PBEsol+D3 run on SiGe3O8 [Immm], -3% biaxial strain in the (001) plane, other dimensions held finished: hole effective mass mh* harmonically averaged over directions = 1.260 mₑ, E(ε) − E(0) = 40.52 meV per atom, average in-plane stress (tensile positive) = -25.62 GPa
SCAN run on Ru₃Co [P-6m2] finished: D(E) averaged from about 0.2 eV below to about 0.2 eV above EF = 0.790 states/eV per atom, average vF = 5.077 10⁵ m/s, spin polarization ratio near the Fermi energy = -17.12 %, highest spin moment of any atom = 1.706 μB
PET-OMat-S (machine-learned potential) run on In₇PAs₆ [R3] finished: second-order elastic constant C44 = 23.36 GPa, ν (Hill average) = 0.270, Vickers hardness (empirical model) = 4.031 GPa, longitudinal wave speed cL in a polycrystal = 4.030 km/s, polycrystalline shear wave velocity = 2.261 km/s, elastic Debye temperature θD = 243.4 K
SCAN run on Ca₂TiNbO₆ [P4/mmm] finished: mean atomic volume = 12.1 Å^3/atom